Calculated properties

## gas-phase dissociative ionization e⁻ + PhCN → Ph + CN⁺ + 2 e⁻, parent molecule: benzonitrile
B2GP-PLYP-D3(BJ)//ωB97X-D3(BJ) results
remark: this method's mean absolute error is over its lab check's limit
thermochemical threshold energy at 0 K: 19.98 eV

## wurtzite-type Al<sub>0.67</sub>Sc<sub>0.33</sub>N with boron substituted on 16.7% of the cation sites, unstressed, disorder represented by a single Al<sub>24</sub>Sc<sub>16</sub>B<sub>8</sub>N<sub>48</sub> quasirandom cell
r²SCAN+rVV10 results
mean Born effective charge of Al (perpendicular to c): 2.64 e
mean Born effective charge of Al (along c): 2.80 e
mean Born effective charge of Sc (perpendicular to c): 3.17 e
mean Born effective charge of Sc (along c): 3.40 e
mean Born effective charge of B (perpendicular to c): 2.49 e
mean Born effective charge of B (along c): 2.20 e

## formation of cyclo[C(CCH)CCCHCH]* and H* from cyclo[C(CCH)CCHCHCH]* on the Ir(211) facet
RPBE//rev-vdW-DF2 results
remark: not checked against measurements
reaction energy (each species adsorbed separately): -0.04 eV

## wurtzite Al<sub>0.75</sub>Sc<sub>0.25</sub>N with Mg on 12.5% of the cation sites and compensating vacancies on 4.17% of the N sites, unstressed, disorder represented by a single Al<sub>30</sub>Sc<sub>12</sub>Mg<sub>6</sub>N<sub>46</sub> quasirandom cell
HSE06 results
remark: the same calculation in r2SCAN+rVV10 missed its lab check
electromechanical coupling kt²: 23.1 %

## F-covered amorphous SiO<sub>2</sub> (4.1 F atoms/nm²), ligand transfer F* + SiHCl(CH3)2 → Cl* + SiHF(CH3)2, which hands Cl to a top Si atom (originally bonded to 3 O and 1 F), A = 1.45 nm² per surface cell
rev-vdW-DF2//r²SCAN+rVV10 results
remark: not checked against measurements; one patch of a glass that a learned potential made
adsorption energy before reaction (negative if bound): -0.40 eV
reaction energy (from the separated reactants to the separated products): 0.16 eV
reaction energy (from the separated reactants to the adsorbed products, before desorption): -0.02 eV
desorption energy of the gaseous product: 0.19 eV

## (010) surface of fluorinated β-Ga<sub>2</sub>O<sub>3</sub>, 11.6 F atoms/nm², ligand transfer F* + SiCl4 → Cl* + SiFCl3, which hands Cl to a top Ga atom (originally bonded to 3 F and 2 O; already with 1 Cl in place of as many F), A = 1.37 nm² per surface cell
rev-vdW-DF2//r²SCAN+rVV10 results
remark: r2SCAN+rVV10 missed its lab check on barriers; a lower path may exist; the surface is metastable, as it has a lower form
activation barrier (from the adsorbed state): 1.27 eV
transition-state energy (relative to the separated reactants): 0.80 eV
reverse barrier (from the adsorbed products): 1.73 eV
overall barrier (largest rise from any state to a later one, desorption included): 1.27 eV

## a-InGaZnO<sub>4</sub>, O atom (bonded to 3 Ga; 2.83 Å from the defect) at an O vacancy holding one H (charge +1; as H on metal; the missing O was bonded to 2 Ga and 1 Zn; nearest metals Ga at 1.9 Å, Zn at 2.4 Å, Ga at 2.9 Å, Ga at 3.0 Å and In at 3.5 Å)
HSE06 on r²SCAN geometries results
remark: such values missed their lab check; a learned potential made the glass
quadrupole coupling C_Q of ¹⁷O: 4.83 MHz

## Cl-terminated Si(111) with one Cl per top-layer Si atom, etch step (*Si)3SiCl + HCl(g) → (*Si)2SiCl2 + *SiH (HCl breaking the Si-Si back bond), A = 1.15 nm² per surface cell
r²SCAN+rVV10 results
zero-point correction to the adsorption energy before reaction: 0.02 eV

## NH<sub>2</sub>⁻ + H dissociation channel of electron attachment to an isolated NH<sub>3</sub> molecule
r²SCAN-D4//ωB97X-D3(BJ) results
remark: not checked against measurements
thermochemical threshold energy at 0 K: 3.83 eV

## single H substituting for one O in amorphous In–Ga oxide of composition In:Ga = 1:2, average over sites
DD-PBE0 results
remark: a learned potential made the glass; not checked against measurements
reaction energy per H of filling the vacancy from H2 gas (negative if favourable) (charge 0 when empty and +1 when filled, Fermi level at the conduction band minimum): 0.22 eV
reaction energy per H of filling the vacancy from H2 gas (negative if favourable) (charge +2 when empty and +1 when filled, Fermi level at the conduction band minimum): -1.10 eV

## a-In-Ga-Zn-O (In:Ga:Zn = 5:1:6) containing an H_i defect, average over sites
r2SCAN results
remark: a learned potential made the glass; not checked against measurements; leaves out levels buried in the valence band, so may be too shallow; some of its traps are shallow in r2SCAN, and may ionise in a larger cell
filled Kohn-Sham defect level relative to the conduction band minimum (charge -1, as a hydroxyl beside two trapped electrons): -0.14 eV

## the gas-phase dissociative electron attachment e⁻ + GaH2(OiPr) → GaH(OiPr) + H⁻
r²SCAN-D4//ωB97X-D3(BJ) results
remark: not checked against measurements
thermochemical threshold energy at 0 K: 2.56 eV